HfGeSi4N8 in I-4; PBE (remark: doubtful: the cell and its end members may not have kept one structure); mixing energy relative to GeSi2N4 and HfSi2N4 in the I-42d structure 61.27 meV per atom